Simulation summary

Within DFT-HSE06, the (101) surface of Tl2SeBr6 (I4/m) (17.7 Å film) is found to have a calculated minimum direct band gap of 2.811 eV.

Within DFT-HSE06, the (100) face of barium strontium silicide (BaSrSi) (Pnma) (12.6 Å film) is found to have a calculated minimum direct band gap of 0.402 eV.

The (11-20) surface of CaHgO2 (R-3m) (3.6 Å film) was studied in DFT-HSE06, where its calculated minimum direct band gap equals 4.528 eV.

Within HSE06+D3(BJ), a nanosheet of Nb$_2$Sn$_3$S$_7$Se$_3$ (Cm) (1 layer) is found to have a calculated minimum direct band gap of 0.585 eV.

the (100) Cu$_2$AlBSe$_4$ surface (I$\bar{4}$) (8.1 Å film) was studied in HISS+SOC (remark: doubtful: the cells may differ in a second way, such as a distortion that only some of them made, so their differences needn't come from the stated change), where its calculated minimum direct band gap equals 2.909 eV.

The (11$\bar{2}$0) face of magnesium lead sulfide (Mg$_2$PbS$_3$) (P$\bar{3}$m1) (3.8 Å film) was studied in DFT-HSE06, where its calculated minimum direct band gap equals 3.546 eV.

Within HISS, ZrNbNO$_3$ (P2$_1$) is found to have a calculated minimum direct band gap of 4.597 eV and a harmonic mean of the directional hole effective masses of 1.560 m_e.

Within DFT-HSE06, the (100) face of cesium lead fluoride (CsPb$_2$F$_5$) (I4/mmm) (4.7 Å film) (remark: doubtful: the cells may differ in a second way, such as a distortion that only some of them made, so their differences needn't come from the stated change) is found to have a calculated minimum direct band gap of 5.827 eV.

the (100) α-Na$_2$UO$_4$ surface (11.4 Å film) was studied in DFT-PBEsol, where its calculated minimum direct band gap equals 1.645 eV.

Within DFT-HSE06, cesium calcium bromide (CsCaBr$_3$) (Cmcm) is found to have a calculated minimum direct band gap of 5.561 eV.

The (110) face of strontium lead selenide (SrPbSe$_2$) (P4/mmm) (9.2 Å film) was studied in DFT-HSE06, where its calculated minimum direct band gap equals 1.455 eV.

the (001) AlSiP$_3$ surface (Pnma) (12.1 Å film) was studied in revTPSS, where its calculated minimum direct band gap equals 0.772 eV.

Within HISS, the (001) face of yttrium nickel bromide (Y$_6$NiBr$_{10}$) (P$\bar{1}$) (8.3 Å film) is found to have a calculated minimum direct band gap of 1.509 eV.

Within DFT (LDA), a nanosheet of scandium selenide (ScSe$_2$) (P$\bar{1}$) (1 layer) is found to have a calculated minimum direct band gap of 1.889 eV.

Cu$_2$SiSe$_3$ (Cmc2$_1$) was studied in HISS, where its calculated minimum direct band gap equals 2.323 eV and its harmonic mean of the directional hole effective masses equals 0.636 m_e.

Ac2S2Te (P-3m1) was studied in DFT-HSE06, where its calculated minimum direct band gap equals 3.385 eV.